## trigonal Co2PtNiCu4(11-20) surface (space group P3m1), 3.8 Å thin film
r2SCAN meta-GGA results
DOS near EF (about ±0.2 eV): 0.579 states/eV per atom
spin polarization P close to the Fermi level: -47.52 %
highest spin moment of any atom: 2.112 Bohr magnetons